Relaxed structures from a DFT study of interstitial Pt in YAl3N4 (Cm)

They can include metastable forms and reference structures, such as a clean host or a free molecule. Learned potentials proposed many of the starting structures, and made any amorphous part.

A periodic cell (Al27N36PtY9, charge -2), relaxed in r2SCAN with forces of up to 0.12 eV/Å left:
73
Lattice="0 -9.8123 0 9.1326 0 5.0285 -8.6343 -4.9061 5.0669" pbc="T T T"
N 0.245 -4.939 1.37
N 0.242 -1.59 1.37
N 0.044 -8.171 1.483
N 2.802 -3.263 2.333
Al 1.764 -4.893 2.436
Al 1.762 -1.634 2.432
Al -1.296 -4.907 2.47
Al -1.298 -1.615 2.47
N 2.79 -9.806 2.577
Al -1.426 -8.168 2.56
Al 1.556 -8.169 2.563
N 2.791 -6.532 2.583
Al 4.726 -9.775 2.663
Al 4.727 -6.565 2.663
Al 4.701 -3.264 2.656
Al -5.414 -8.155 3.394
N -4.361 -3.253 3.383
N -1.258 -3.262 3.422
N -1.375 -9.832 3.53
N -1.374 -6.503 3.527
N 5.026 -4.906 3.535
N 5.028 -1.622 3.534
N 5.038 -8.17 3.6
N -4.631 -9.821 3.666
N -4.624 -6.49 3.672
Al -5.448 -11.585 3.82
Al -5.448 -4.735 3.819
N 1.044 -11.432 4.196
N 1.047 -4.903 4.199
N 0.967 -8.167 4.305
Al 6.601 -4.926 4.476
Al 6.602 -1.596 4.477
Al 0.186 -9.829 4.644
Al 6.595 -8.168 4.559
Al 0.186 -6.506 4.643
Al 0.25 -3.262 4.583
Y 3.198 -8.167 4.787
Y 3.225 -4.961 4.8
Y 3.219 -1.568 4.791
Y -2.818 -13.077 5.025
Y -8.259 -11.51 5.079
Y -2.925 -9.824 5.112
Y -8.351 -8.17 5.08
Y -2.918 -6.519 5.115
Y -8.255 -4.832 5.08
Pt -5.649 -13.066 5.785
N 3.406 -3.261 6.079
N 3.405 -9.761 6.23
N 3.409 -6.582 6.242
N -2.579 -11.463 6.43
N -2.601 -8.174 6.418
N -2.58 -4.879 6.431
N 6.198 -4.919 6.36
N 6.197 -1.598 6.361
N 6.096 -8.165 6.491
N -0.009 -3.261 6.505
N -0.022 -9.814 6.564
N -0.026 -6.521 6.563
Al 5.23 -3.257 6.687
Al 5.183 -9.854 6.879
Al 5.189 -6.474 6.883
Al -0.863 -11.46 7.183
Al 1.787 -9.826 7.234
Al -0.882 -8.168 7.17
Al 1.783 -6.506 7.235
Al -0.863 -4.873 7.184
Al 1.821 -3.259 7.156
N 1.975 -11.454 8.114
N 1.975 -4.875 8.112
N 1.929 -8.164 8.2
N -1.131 -11.461 9.082
N -1.168 -8.167 9.067
N -1.129 -4.872 9.083

A periodic cell (Al27N36PtY9, charge -3, atomic moments summing to 0.5 μB), relaxed in r2SCAN with forces of up to 0.13 eV/Å left:
73
Lattice="0 -9.8123 0 9.1326 0 5.0285 -8.6343 -4.9061 5.0669" pbc="T T T"
N 0.209 -4.943 1.366
N 0.208 -1.607 1.366
N 0.012 -8.181 1.469
Al 1.724 -4.893 2.437
Al 1.725 -1.653 2.435
Al -1.47 -8.179 2.54
Al 1.528 -8.179 2.547
Al -1.34 -4.923 2.461
N 2.786 -3.273 2.522
Al -1.341 -1.622 2.461
N 2.765 -9.827 2.562
N 2.765 -6.531 2.565
Al 4.707 -9.788 2.655
Al 4.708 -6.574 2.653
Al 4.703 -3.274 2.663
N -4.38 -3.269 3.378
N -1.296 -3.272 3.415
N -1.411 -9.835 3.524
N -1.411 -6.521 3.523
N 5.028 -4.924 3.52
N 5.028 -1.625 3.521
N -4.663 -9.867 3.636
N 5.021 -8.18 3.578
N -4.661 -6.481 3.638
Al -5.47 -11.602 3.797
Al -5.47 -4.747 3.796
Al -5.512 -8.175 3.877
N 0.991 -11.435 4.19
N 0.992 -4.921 4.191
N 0.935 -8.178 4.283
Al 6.575 -8.179 4.549
Al 6.588 -4.941 4.479
Al 6.588 -1.604 4.48
Al 0.151 -9.833 4.642
Al 0.151 -6.523 4.641
Al 0.214 -3.273 4.572
Y 3.193 -4.927 4.745
Y 3.188 -1.616 4.744
Y 3.17 -8.176 4.77
Y -2.845 -13.089 5.019
Y -8.27 -11.515 5.07
Y -2.971 -9.83 5.1
Y -8.347 -8.181 5.062
Y -2.968 -6.533 5.101
Y -8.267 -4.846 5.071
Pt -5.679 -13.082 5.767
N 3.369 -9.81 6.149
N 3.383 -3.271 6.085
N 3.369 -6.546 6.151
N -2.598 -11.469 6.415
N -2.609 -8.182 6.412
N -2.6 -4.896 6.417
N 6.164 -4.943 6.355
N 6.164 -1.6 6.355
N 6.064 -8.177 6.458
N -0.035 -3.272 6.496
N -0.033 -9.823 6.559
N -0.035 -6.534 6.558
Al 5.205 -3.271 6.68
Al 5.101 -9.831 6.868
Al 5.102 -6.523 6.869
Al 1.798 -3.271 7.147
Al -0.876 -11.463 7.172
Al 1.811 -9.82 7.209
Al -0.887 -8.178 7.166
Al 1.809 -6.533 7.208
Al -0.877 -4.894 7.172
N 1.95 -11.463 8.101
N 1.931 -8.176 8.148
N 1.949 -4.89 8.1
N -1.143 -11.474 9.072
N -1.184 -8.178 9.06
N -1.142 -4.882 9.072

A periodic cell (Al27N36PtY9, charge -4), relaxed in r2SCAN with forces of up to 0.15 eV/Å left:
73
Lattice="0 -9.8123 0 9.1326 0 5.0285 -8.6343 -4.9061 5.0669" pbc="T T T"
N 0.202 -4.943 1.38
N 0.204 -1.603 1.38
N -0.002 -8.176 1.464
Al 1.726 -4.88 2.443
Al 1.726 -1.659 2.447
Al -1.486 -8.177 2.543
Al 1.524 -8.172 2.534
Al -1.35 -4.928 2.469
Al -1.349 -1.614 2.469
N 2.768 -9.829 2.564
N 2.767 -6.526 2.565
Al 4.714 -9.79 2.659
Al 4.713 -6.568 2.655
N 2.785 -3.269 2.688
Al 4.708 -3.273 2.667
N -4.368 -3.275 3.38
N -1.301 -3.27 3.414
N -1.439 -9.828 3.538
N -1.441 -6.525 3.538
N 5.039 -4.926 3.525
N 5.038 -1.62 3.529
N -4.658 -9.911 3.574
N 5.029 -8.178 3.569
N -4.663 -6.452 3.578
Al -5.462 -11.606 3.767
Al -5.463 -4.754 3.764
Al -5.506 -8.185 4.02
N 0.968 -11.421 4.196
N 0.968 -4.932 4.195
N 0.92 -8.176 4.267
Al 6.585 -8.178 4.542
Al 6.604 -4.934 4.477
Al 6.604 -1.611 4.477
Al 0.129 -9.824 4.649
Al 0.129 -6.528 4.65
Al 0.211 -3.272 4.567
Y 3.161 -8.177 4.75
Y 3.184 -4.91 4.73
Y 3.18 -1.636 4.734
Y -2.839 -13.088 5.022
Y -8.25 -11.505 5.07
Y -3.042 -9.804 5.105
Y -8.306 -8.18 5.074
Y -3.041 -6.557 5.106
Y -8.252 -4.848 5.073
Pt -5.682 -13.087 5.747
N 3.365 -9.809 6.113
N 3.363 -6.544 6.114
N 3.387 -3.275 6.101
N 6.173 -4.941 6.345
N 6.174 -1.607 6.343
N -2.601 -11.455 6.408
N -2.575 -8.18 6.436
N 6.067 -8.178 6.437
N -2.603 -4.907 6.41
N -0.044 -3.273 6.492
N -0.016 -9.82 6.564
N -0.017 -6.536 6.564
Al 5.214 -3.273 6.679
Al 5.091 -9.833 6.844
Al 5.09 -6.526 6.846
Al 1.79 -3.273 7.145
Al -0.874 -11.45 7.164
Al 1.839 -9.808 7.21
Al -0.863 -8.178 7.173
Al 1.837 -6.548 7.21
Al -0.875 -4.906 7.165
N 1.948 -11.467 8.09
N 1.955 -8.178 8.143
N 1.946 -4.89 8.092
N -1.13 -11.472 9.067
N -1.161 -8.178 9.064
N -1.131 -4.882 9.068

A periodic cell (Al27N36PtY9, charge +4), relaxed in HSE06:
73
Lattice="0 -9.8123 0 9.1326 0 5.0285 -8.6343 -4.9061 5.0669" pbc="T T T"
N 0.06 -8.339 1.321
N 0.064 -1.468 1.32
Pt -1.69 -9.807 1.374
N 0.147 -4.902 1.369
Al 1.957 -8.2 1.987
Al 1.957 -1.607 1.987
Al 1.859 -4.902 2.109
Al -1.314 -4.903 2.491
Al -0.542 -8.078 3.007
Al -0.542 -1.728 3.005
N 4.647 -8.181 3.301
N 4.648 -1.625 3.302
N 4.666 -4.904 3.398
N -1.141 -9.809 3.497
N -1.098 -6.454 3.571
N -1.097 -3.352 3.572
N -4.556 -13.025 3.934
N -4.781 -9.809 3.89
N 1.154 -8.157 3.911
N -4.556 -6.592 3.934
N 1.154 -1.647 3.911
N 1.442 -4.903 4.041
N 7.25 -9.807 4.205
Al -5.354 -4.903 4.259
Al 6.223 -8.152 4.351
Al 6.291 -4.901 4.4
Al 6.224 -1.653 4.352
Al -5.578 -11.454 4.476
Al -5.577 -8.165 4.475
Al 0.476 -6.388 4.644
Al 0.476 -3.418 4.643
Al 0.502 -9.809 4.743
Y -8.217 -4.9 4.837
Y -2.823 -9.81 4.93
Y 3.183 -8.178 4.928
Y 3.184 -1.634 4.928
Y 9.015 -6.562 5.086
Y -2.673 -6.521 5.097
Y -2.674 -3.286 5.097
Y 9.02 -3.242 5.084
Y 3.363 -4.9 5.157
N -2.582 -11.398 6.326
N 5.82 -11.246 6.299
N 3.04 -9.812 6.272
N 5.821 -8.372 6.299
N -2.583 -8.223 6.327
N 3.453 -6.674 6.346
N -5.825 -4.903 6.376
N 3.452 -3.134 6.351
N -5.862 -11.455 6.496
N -5.861 -8.162 6.497
N -2.456 -4.904 6.505
N 6.054 -4.903 6.507
N 0.051 -9.81 6.59
N 0.149 -6.543 6.563
N 0.15 -3.264 6.563
Al -0.912 -11.428 7.146
Al 4.717 -9.809 7.055
Al -0.913 -8.19 7.146
Al 5.137 -6.612 7.117
Al -0.748 -4.903 7.128
Al 5.136 -3.193 7.117
Al -4.063 -11.417 7.45
Al 1.956 -6.622 7.439
Al -4.046 -4.904 7.432
Al 1.954 -3.188 7.441
Al -4.063 -8.202 7.452
Al 1.775 -9.811 7.585
N 2.219 -4.906 8.208
N 1.906 -11.485 8.562
N 1.909 -8.138 8.56
N -1.487 -11.451 8.985
N -1.483 -8.164 8.985

A periodic cell (Al27N36PtY9, charge +3, net moment 1 μB), relaxed in HSE06 with forces of up to 0.21 eV/Å left:
73
Lattice="0 -9.8123 0 9.1326 0 5.0285 -8.6343 -4.9061 5.0669" pbc="T T T"
Y -0.114 -6.579 0.085
Y -0.111 -3.233 0.083
N 0.077 -8.355 1.347
N 0.091 -1.461 1.344
N 0.161 -4.906 1.362
Pt -1.804 -9.803 1.455
Al 1.966 -8.213 1.987
Al 1.968 -1.596 1.984
Al 1.871 -4.904 2.1
Al -1.287 -4.905 2.498
Al -0.488 -8.13 3.047
Al -0.485 -1.681 3.041
N 4.66 -8.19 3.271
N 4.66 -1.619 3.271
N 4.688 -4.905 3.388
N -1.056 -3.333 3.549
N -1.058 -6.478 3.551
N -1.008 -9.814 3.698
N -4.575 -13.025 3.927
N -4.789 -9.807 3.89
N 1.221 -8.145 3.932
N -4.576 -6.588 3.927
N 1.223 -1.661 3.931
N 1.442 -4.903 4.024
Al 6.242 -8.183 4.308
Al -5.396 -4.901 4.324
Al 6.243 -1.618 4.308
Al 6.306 -4.901 4.404
Al -5.582 -11.458 4.48
Al -5.581 -8.158 4.48
Al 0.503 -6.397 4.646
Al 0.504 -3.408 4.646
Al 0.571 -9.811 4.828
Y -2.808 -9.81 4.936
Y 3.238 -8.167 4.939
Y 3.238 -1.639 4.941
Y -2.665 -6.554 5.038
Y -2.663 -3.252 5.037
Y 3.352 -4.904 5.12
N -2.573 -11.397 6.329
N 5.743 -11.245 6.263
N 2.985 -9.809 6.274
N 5.742 -8.366 6.263
N -2.573 -8.223 6.328
N 3.405 -6.637 6.35
N -5.795 -4.902 6.388
N -2.505 -4.903 6.369
N 3.406 -3.169 6.352
N -5.852 -11.456 6.493
N -5.849 -8.164 6.494
N 6.054 -4.901 6.512
N 0.137 -6.537 6.555
N 0.137 -3.267 6.555
N 0.064 -9.808 6.662
Al 4.671 -9.807 7.06
Al 5.096 -6.602 7.104
Al -0.822 -4.902 7.106
Al 5.097 -3.199 7.105
Al -0.905 -11.43 7.155
Al -0.905 -8.185 7.155
Al -4.054 -11.424 7.439
Al -4.053 -8.198 7.439
Al -4.039 -4.904 7.383
Al 1.928 -6.601 7.46
Al 1.927 -3.208 7.46
Al 1.76 -9.811 7.623
N 2.183 -4.905 8.284
N 1.901 -11.492 8.578
N 1.902 -8.13 8.577
N -1.479 -11.46 8.997
N -1.479 -8.153 8.997
N -1.388 -4.9 9.011
Y 0.753 -4.905 9.839

A periodic cell (Al27N36PtY9, charge +2), relaxed in HSE06 with forces of up to 0.22 eV/Å left:
73
Lattice="0 -9.8123 0 9.1326 0 5.0285 -8.6343 -4.9061 5.0669" pbc="T T T"
N -0.044 -8.26 1.325
N 0.01 -4.873 1.312
N 0.18 -1.552 1.415
N 2.866 -9.731 1.725
Pt 3.358 -7.564 1.893
Al 1.699 -4.822 2.066
Al 1.826 -1.721 2.222
Al 1.323 -8.699 2.386
Al -1.466 -8.197 2.505
Al -1.396 -4.905 2.495
Al -1.354 -1.626 2.508
N 4.835 -8.225 3.42
N -1.27 -6.553 3.45
N -1.308 -9.827 3.533
N 4.89 -4.884 3.535
N -1.263 -3.276 3.478
N 4.735 -1.705 3.491
N -4.653 -13.028 3.892
N -4.659 -9.754 3.85
N -4.658 -6.516 3.931
N 1.24 -4.956 3.922
N 1.224 -11.48 4.045
N 7.17 -6.572 3.975
N 1.086 -8.279 4.136
Al -5.578 -11.369 4.173
Al -5.5 -4.868 4.267
Al -5.543 -8.157 4.41
Al 0.315 -6.564 4.506
Al 0.351 -3.328 4.493
Al 6.333 -1.672 4.513
Al 6.403 -8.275 4.604
Al 6.422 -4.793 4.645
Al 0.262 -9.893 4.653
Y 3.164 -8.173 4.92
Y 3.216 -4.917 4.946
Y -2.761 -13.102 5.089
Y -8.564 -11.457 5.096
Y 3.191 -11.455 5.057
Y -2.842 -9.873 5.112
Y -8.575 -8.114 5.097
Y -2.748 -6.596 5.052
N -6.07 -11.074 6.017
N 3.344 -9.759 6.306
N 3.331 -6.559 6.296
N 3.376 -3.317 6.328
N -2.3 -11.484 6.386
N -2.565 -8.224 6.408
N -2.546 -4.961 6.371
N 5.989 -8.173 6.501
N 0.085 -6.56 6.525
N 6.015 -4.903 6.545
N 0.152 -3.358 6.498
N 6.029 -1.625 6.495
N 0.123 -9.808 6.582
N -5.834 -8.162 6.572
Al -0.617 -11.496 7.121
Al 5.043 -9.782 7.066
Al 5.019 -6.537 7.086
Al -0.852 -4.947 7.116
Al 5.074 -3.264 7.084
Al -0.864 -8.193 7.169
Al 1.872 -9.756 7.438
Al 1.865 -6.559 7.432
Al 1.882 -3.32 7.409
Al -3.996 -8.214 7.56
Al -3.875 -5.015 7.609
Al -3.12 -11.404 7.972
N 1.888 -11.457 8.323
N 1.993 -4.917 8.44
N 1.979 -8.159 8.466
N -1.444 -4.95 9.008
N -1.346 -8.143 9.063
Y 0.484 -4.955 10.018

A periodic cell (Al27N36PtY9, charge +1, net moment 1 μB), relaxed in HSE06 with forces of up to 0.14 eV/Å left:
73
Lattice="0 -9.8123 0 9.1326 0 5.0285 -8.6343 -4.9061 5.0669" pbc="T T T"
N 0.037 -8.253 1.342
N -0.05 -4.86 1.316
N 0.102 -1.646 1.409
Pt 3.493 -7.166 2.081
Al 1.663 -4.819 2.052
Al 1.805 -1.731 2.143
Al 1.558 -8.604 2.258
Al -1.409 -8.22 2.504
Al -1.413 -4.914 2.528
Al -1.393 -1.678 2.507
N 4.843 -8.152 3.436
N -1.314 -9.851 3.51
N -1.25 -6.583 3.454
N -1.314 -3.3 3.536
N 4.708 -1.625 3.462
N 4.962 -4.785 3.582
N -4.673 -9.83 3.882
N 1.22 -4.949 3.911
N -4.722 -3.278 3.925
N 1.161 -8.294 4.049
N -4.651 -6.562 3.957
N 7.195 -6.533 4.015
N 1.224 -1.688 4.006
Al -5.637 -11.436 4.17
Al -5.532 -8.2 4.438
Al 0.346 -6.586 4.477
Al -5.559 -4.943 4.457
Al 0.333 -3.331 4.498
Al 6.319 -1.629 4.493
Al 0.293 -9.891 4.566
Al 6.388 -8.26 4.605
Al 6.455 -4.734 4.715
Y 3.225 -4.968 4.895
Y 3.192 -8.19 4.956
Y -2.831 -13.022 5.139
Y -8.551 -11.463 5.105
Y -2.817 -9.852 5.111
Y -8.57 -8.131 5.057
Y -2.728 -6.548 5.055
Y 3.179 -1.683 5.05
N -6.243 -11.092 5.962
N 3.371 -9.806 6.314
N 3.335 -6.564 6.309
N 3.353 -3.376 6.309
N -2.227 -11.42 6.413
N -2.568 -8.184 6.399
N -2.583 -4.903 6.386
N 0.157 -9.772 6.525
N 6.006 -8.198 6.521
N 0.082 -6.555 6.503
N 0.158 -3.377 6.493
N 5.995 -1.665 6.501
N -5.844 -8.212 6.569
N -5.881 -5.042 6.572
N 6.007 -4.914 6.594
Al -0.522 -11.479 7.11
Al 5.058 -9.828 7.088
Al -0.858 -8.176 7.146
Al 5.016 -6.555 7.119
Al -0.873 -4.928 7.126
Al 5.022 -3.312 7.12
Al 1.883 -9.77 7.413
Al 1.868 -6.567 7.445
Al 1.878 -3.389 7.413
Al -4.022 -4.941 7.522
Al -3.998 -8.166 7.559
Al -3.004 -11.293 8.014
N 1.832 -11.487 8.261
N 2.011 -8.189 8.445
N 1.979 -4.965 8.474
N -1.343 -8.095 9.048
N -1.426 -4.919 9.022
Y 0.488 -4.98 10.075

A periodic cell (Al27N36PtY9), relaxed in HSE06 with forces of up to 0.14 eV/Å left:
73
Lattice="0 -9.8123 0 9.1326 0 5.0285 -8.6343 -4.9061 5.0669" pbc="T T T"
Y 0.125 -6.571 0.071
N -0.017 -8.297 1.335
N -0.067 -4.844 1.317
N 0.097 -1.667 1.415
Al 1.69 -4.875 2.008
Al 1.811 -1.716 2.133
Al 1.594 -8.482 2.175
Pt 3.55 -7.1 2.159
Al -1.416 -8.229 2.516
Al -1.414 -4.904 2.531
Al -1.394 -1.678 2.512
N 4.717 -1.608 3.449
N -1.324 -9.858 3.526
N 4.9 -8.164 3.482
N -1.25 -6.576 3.455
N 5.002 -4.763 3.572
N -1.321 -3.296 3.551
N -4.671 -9.831 3.887
N 1.228 -4.941 3.893
N -4.719 -3.264 3.924
N 1.155 -8.271 4
N -4.642 -6.553 3.95
N 7.216 -6.515 4.028
N 1.236 -1.678 4
Al -5.66 -11.425 4.245
Al -5.519 -8.196 4.442
Al 0.305 -9.87 4.539
Al 0.356 -6.574 4.462
Al -5.55 -4.929 4.461
Al 0.342 -3.326 4.49
Al 6.331 -1.617 4.485
Al 6.422 -8.247 4.628
Al 6.487 -4.734 4.713
Y 3.191 -8.182 4.915
Y 3.245 -4.97 4.856
Y 3.193 -1.672 5.044
Y -2.818 -9.849 5.131
Y -8.55 -8.139 5.052
Y -2.724 -6.522 5.054
Y -2.836 -12.99 5.16
N -6.371 -11.227 5.976
N 3.386 -9.791 6.296
N 3.345 -6.559 6.285
N 3.366 -3.38 6.286
N -2.155 -11.402 6.416
N -2.549 -8.162 6.39
N -2.573 -4.88 6.39
N 0.189 -9.738 6.508
N 6.01 -8.192 6.542
N 0.095 -6.539 6.496
N -5.892 -5.026 6.539
N 0.185 -3.373 6.486
N 5.999 -1.658 6.497
N -5.834 -8.209 6.561
N 6.009 -4.905 6.595
Al -0.458 -11.459 7.126
Al 5.057 -9.821 7.096
Al -0.836 -8.16 7.138
Al 5.02 -6.551 7.11
Al -0.857 -4.909 7.127
Al 5.022 -3.302 7.122
Al 1.908 -9.754 7.404
Al 1.886 -6.553 7.431
Al 1.901 -3.38 7.405
Al -4.021 -4.902 7.526
Al -3.983 -8.152 7.552
Al -2.969 -11.303 8.011
N 1.825 -11.471 8.235
N 2.033 -8.172 8.436
N 1.999 -4.954 8.461
N -1.321 -8.077 9.042
N -1.4 -4.915 9.025
Y 0.513 -5.004 10.075

A periodic cell (Al27N36PtY9, charge -1, net moment 1 μB), relaxed in HSE06 with forces of up to 0.13 eV/Å left:
73
Lattice="0 -9.8123 0 9.1326 0 5.0285 -8.6343 -4.9061 5.0669" pbc="T T T"
N 0.179 -4.973 1.344
N 0.177 -1.582 1.346
N 0.03 -8.185 1.437
N 2.801 -3.274 1.631
Al 1.788 -4.929 2.269
Al 1.787 -1.622 2.27
N 2.759 -9.77 2.385
N 2.76 -6.598 2.378
Al -1.341 -4.934 2.447
Al -1.342 -1.618 2.45
Al -1.417 -8.182 2.545
Al 1.543 -8.191 2.499
Al 4.683 -9.779 2.618
Al 4.69 -6.589 2.617
N -1.275 -3.277 3.397
N -1.341 -9.852 3.513
N -1.336 -6.511 3.509
N 4.892 -4.892 3.47
N -4.449 -3.263 3.542
N 4.893 -1.664 3.471
N 4.971 -8.183 3.591
Al -5.482 -11.503 3.833
N -4.666 -9.797 3.79
N -4.665 -6.536 3.798
Al -5.483 -4.832 3.839
N 1.133 -11.478 4.082
N 1.14 -4.882 4.081
Al -5.535 -8.17 4.241
N 0.99 -8.18 4.249
Al 6.473 -4.927 4.46
Al 0.282 -3.275 4.513
Al 6.473 -1.618 4.461
Al 0.238 -9.856 4.603
Al 6.523 -8.178 4.559
Al 0.241 -6.504 4.6
Y 3.168 -8.176 4.815
Y 3.215 -4.962 4.875
Y 3.209 -1.576 4.868
Y -2.754 -13.086 5.059
Y -8.368 -11.517 5.053
Y -2.857 -9.852 5.096
Y -8.534 -8.182 5.108
Y -2.849 -6.512 5.094
Y -8.37 -4.85 5.055
Pt -5.573 -13.046 5.735
N 3.36 -9.767 6.248
N 3.382 -3.269 6.161
N 3.36 -6.589 6.252
N -2.568 -11.468 6.435
N -2.58 -8.183 6.363
N -2.575 -4.895 6.435
N 6.09 -4.944 6.397
N 6.091 -1.597 6.398
N 0.019 -9.818 6.55
N 6.076 -8.175 6.508
N 0.017 -6.537 6.548
N 0 -3.274 6.469
Al 5.176 -3.27 6.797
Al 5.088 -9.769 6.97
Al 5.088 -6.58 6.974
Al -0.886 -8.178 7.146
Al -0.857 -11.457 7.179
Al -0.861 -4.899 7.179
Al 1.798 -3.271 7.204
Al 1.819 -9.778 7.318
Al 1.819 -6.576 7.321
Al -3.973 -8.182 7.575
N 1.945 -11.454 8.159
N 1.946 -4.898 8.162
N 1.955 -8.177 8.389
N -1.296 -8.179 9.031
N -1.22 -11.453 9.071
N -1.22 -4.903 9.071

A periodic cell (Al27N36PtY9, charge -3, net moment 3 μB), relaxed in HSE06:
73
Lattice="0 -9.8123 0 9.1326 0 5.0285 -8.6343 -4.9061 5.0669" pbc="T T T"
N 0.213 -8.151 1.097
N 0.19 -4.864 1.096
N 0.188 -1.604 1.087
Al 1.992 -8.133 1.748
Al 1.948 -4.85 1.783
Al 1.935 -1.586 1.795
Al -1.389 -8.144 2.121
Al -1.408 -4.841 2.115
Al -1.378 -1.59 2.143
Al 4.522 -3.264 2.518
N -1.294 -6.481 3.007
N -1.235 -9.767 3.081
N -1.266 -3.22 3.086
N 4.634 -8.183 3.417
N 1.45 -8.068 3.524
N 4.536 -4.921 3.505
N 4.544 -1.614 3.504
N 1.338 -4.812 3.561
N 1.325 -1.541 3.58
Al 0.422 -6.434 3.676
Al 0.471 -9.688 3.797
Al 0.431 -3.188 3.804
N -4.307 -9.793 4.047
N -4.328 -6.537 4.029
N -4.351 -3.256 4.02
N 6.966 -9.838 4.155
N 6.94 -6.541 4.181
N 6.902 -3.275 4.218
Al -5.233 -11.418 4.524
Al -5.228 -4.906 4.522
Al -5.219 -8.166 4.559
Al 6.174 -8.191 4.552
Al 6.107 -4.918 4.6
Al 6.119 -1.627 4.599
Y 2.989 -11.423 5.079
Y -2.313 -9.78 5.074
Y 3.15 -8.178 5.066
Y -2.323 -6.595 5.053
Y 2.977 -4.919 5.081
Y -2.374 -3.286 5.05
Pt 0.381 -7.84 5.601
N -5.667 -11.401 6.419
N -2.487 -11.447 6.432
N 3.372 -9.817 6.42
N 3.39 -6.539 6.406
N -5.668 -4.882 6.42
N -2.487 -4.949 6.426
N 3.326 -3.266 6.381
N 5.92 -11.427 6.524
N -2.634 -8.196 6.496
N 5.918 -8.178 6.483
N -5.71 -8.133 6.454
N 5.9 -4.876 6.514
Al 5.053 -3.248 7.145
Al 5.083 -9.801 7.171
Al 5.105 -6.527 7.162
Al -0.952 -11.487 7.49
Al -4.022 -11.435 7.532
Al -1.084 -8.253 7.537
Al -4.02 -4.916 7.525
Al -0.937 -4.93 7.459
N 0.111 -13.111 7.584
N 0.119 -6.599 7.596
Al 2.025 -13.079 7.719
N 0.076 -9.85 7.665
Al 2.009 -9.79 7.697
Al 2.074 -6.575 7.719
N 2.339 -11.436 8.594
N 2.356 -8.189 8.631
N 2.348 -4.918 8.587
Y 0.499 -11.402 9.81
Y 0.489 -8.141 9.794
Y 0.514 -4.866 9.799

A periodic cell (Al27N36PtY9, charge -3, net moment 1 μB), relaxed in HSE06 with forces of up to 0.19 eV/Å left:
73
Lattice="0 -9.8123 0 9.1326 0 5.0285 -8.6343 -4.9061 5.0669" pbc="T T T"
N 0.208 -8.151 1.04
N 0.19 -4.88 1.099
N 0.192 -1.613 1.099
Al 2.035 -8.151 1.634
Al 1.921 -4.901 1.825
Al 1.925 -1.589 1.825
Al -1.381 -8.152 2.101
Al -1.367 -4.889 2.162
Al -1.367 -1.598 2.159
Al 4.49 -3.254 2.521
N -1.227 -9.77 3.058
N -1.233 -6.53 3.063
N -1.254 -3.241 3.103
N 4.66 -8.161 3.397
N 1.584 -8.144 3.362
N 4.54 -4.91 3.51
N 4.543 -1.594 3.502
N 1.291 -4.931 3.626
N 1.301 -1.55 3.627
Al 0.487 -9.62 3.783
Al 0.483 -6.673 3.782
Al 0.439 -3.239 3.843
N -4.312 -9.762 4.026
N -4.312 -6.548 4.026
N -4.361 -3.248 4.012
N 6.952 -9.812 4.167
N 6.949 -6.504 4.168
N 6.893 -3.253 4.275
Al -5.222 -11.389 4.499
Al 6.178 -8.159 4.544
Al -5.22 -4.921 4.497
Al -5.235 -8.156 4.573
Al 6.103 -4.908 4.628
Al 6.106 -1.596 4.621
Y -2.312 -9.747 5.05
Y 3.113 -8.154 4.996
Y -2.394 -3.257 5.041
Y 2.993 -11.418 5.081
Y -2.316 -6.586 5.054
Y 2.984 -4.906 5.081
Pt 0.267 -8.155 5.774
N -5.642 -11.387 6.376
N -2.468 -11.406 6.411
N 3.354 -9.777 6.388
N 3.354 -6.54 6.39
N -5.642 -4.919 6.373
N -2.462 -4.924 6.409
N 3.341 -3.255 6.384
N 5.918 -11.416 6.538
N -5.748 -8.155 6.486
N -2.669 -8.171 6.506
N 5.921 -8.155 6.471
N 5.918 -4.894 6.545
Al 5.065 -3.247 7.146
Al 5.078 -9.774 7.154
Al 5.076 -6.536 7.153
Al -4.014 -11.413 7.512
Al -0.949 -11.446 7.481
Al -4.012 -4.903 7.506
Al -0.944 -4.88 7.48
N 0.113 -13.065 7.583
N 0.085 -9.794 7.608
Al -1.168 -8.179 7.604
N 0.089 -6.526 7.606
Al 2.029 -13.063 7.714
Al 2.032 -9.764 7.702
Al 2.033 -6.555 7.704
N 2.347 -11.412 8.576
N 2.342 -8.161 8.635
N 2.351 -4.903 8.572
Y 0.505 -11.404 9.789
Y 0.492 -8.152 9.818
Y 0.515 -4.897 9.79
